DFT results

## RhNi4 in I4/mmm, #139, (001) in-plane biaxial strain of +2%, no out-of-plane cell relaxation
GGA-PBEsol results
remark: doubtful: differences from other cells or methods may come from unequal k-meshes, smearings or other settings
magnetocrystalline anisotropy energy (positive for an easy axis): 0.030 meV per atom
magnetocrystalline anisotropy energy density (positive for an easy axis): 0.409 MJ/m³

## NbCr4Al3 in P4/mmm, #123
GGA-PBEsol results
remark: doubtful
magnetocrystalline anisotropy energy (positive for an easy axis): 0.027 meV per atom
magnetocrystalline anisotropy energy density (positive for an easy axis): 0.315 MJ/m³

## Mn2Zr2CSn2 in I4/mmm
DFT-LDA results
remark: doubtful
magnetocrystalline anisotropy energy (positive for an easy axis): 0.035 meV per atom
magnetocrystalline anisotropy energy density (positive for an easy axis): 0.364 MJ/m³
orbital magnetic moment μL of the most magnetic species: 0.023 Bohr magnetons

## RuFeZn4 in Pmmm, #47
DFT-LDA results
remark: doubtful
magnetocrystalline anisotropy energy (positive for an easy axis): -0.130 meV per atom
magnetocrystalline anisotropy energy density (positive for an easy axis): -1.679 MJ/m³

## MnPtCu2 in P4/mmm, #123, P = 10 GPa
GGA-PBEsol results
remark: doubtful
magnetocrystalline anisotropy energy (positive for an easy axis): -0.305 meV per atom
magnetocrystalline anisotropy energy density (positive for an easy axis): -3.974 MJ/m³

## L12 FePt3 in Pm-3m, +0.8% biaxial strain in the (001) plane
GGA-PBEsol results
remark: not the ground state; doubtful
magnetocrystalline anisotropy energy (positive for an easy axis): -0.136 meV per atom
magnetocrystalline anisotropy energy density (positive for an easy axis): -1.512 MJ/m³
orbital magnetic moment μL of the most magnetic species: 0.076 Bohr magnetons
observed: FePt3 (chemically disordered, Fm-3m): magnetic anisotropy constant = 0.006 MJ/m³ (film, uniaxial Ku, disordered by ion irradiation)

## Sc3CoAu2 in P4/mmm
GGA-PBEsol results
remark: doubtful
magnetocrystalline anisotropy energy (positive for an easy axis): 0.001 meV per atom

## Ni2Cu in P-3m1, #164, under biaxial strain of -1.5% in the (0001) plane
GGA-PBEsol results
remark: doubtful: differences from other cells or methods may come from unequal k-meshes, smearings or other settings
magnetocrystalline anisotropy energy (positive for an easy axis): -0.074 meV per atom
magnetocrystalline anisotropy energy density (positive for an easy axis): -1.133 MJ/m³

## Co2IrNi3Ga2 in P-4m2
GGA-PBEsol results
remark: doubtful
magnetocrystalline anisotropy energy (positive for an easy axis): -0.086 meV per atom

## Ni3Pt in P6_3/mmc, #194, keeping the Ni3Fe lattice
DFT-LDA results
remark: doubtful
magnetocrystalline anisotropy energy (positive for an easy axis): 0.074 meV per atom
magnetocrystalline anisotropy energy density (positive for an easy axis): 1.158 MJ/m³

## FeIr4In3 in P4/mmm, #123, (001) in-plane biaxial strain of +2.4%, no out-of-plane cell relaxation
DFT-LDA results
remark: doubtful
magnetocrystalline anisotropy energy (positive for an easy axis): 0.426 meV per atom
magnetocrystalline anisotropy energy density (positive for an easy axis): 4.242 MJ/m³

## TaTiCo4Al2 in P4/mmm
GGA-PBEsol results
remark: doubtful
magnetocrystalline anisotropy energy (positive for an easy axis): 0.013 meV per atom
magnetocrystalline anisotropy energy density (positive for an easy axis): 0.175 MJ/m³